When neutral V_Pt in Pt-Ga compound Pt₂Ga₃ (P3̄m1) (Pt-rich) is calculated with DFT (r2SCAN), the formation energy is 0.4 eV.
When vanadium tungsten tin antimonide (V₃W₁₃SnSb) (I4mm) is calculated with DFT (r2SCAN), the G-modulus is 107 GPa and the Young's modulus is 271 GPa.